Computed values

Al2Au2Sm [P4/nmm, no. 129]
functional: r2SCAN meta-GGA
N_5d(EF) of Sm in states/(eV·Sm atom): 0.91
N_5d(EF) of Au in states/(eV·Au atom): 0.095
N_3p(EF) of Al in states/(eV·Al atom): 0.38